Computed values

At the r2SCAN meta-GGA level, the point defect Cᵢ in monoclinic hafnium oxide in P2₁/c, #14 (total spin moment of 1 μB in the +1 charge state and 0 μB in the 0 charge state) (remark: such values missed their lab check) shows an energy released on relaxing charge state +1 from the equilibrium geometry of charge state 0 to its own of 1.47 eV, a Huang–Rhys factor in charge state +1, starting from the geometry of charge state 0 of 35, an energy of the effective phonon mode at charge +1, 1D configuration coordinate for the +1/0 transition of 37 meV, an energy released on relaxing charge state 0 from the equilibrium geometry of charge state +1 to its own of 1.43 eV, a Huang–Rhys factor in charge state 0, starting from the geometry of charge state +1 of 30 and an energy of the effective phonon mode at charge 0, 1D configuration coordinate for the +1/0 transition of 43 meV.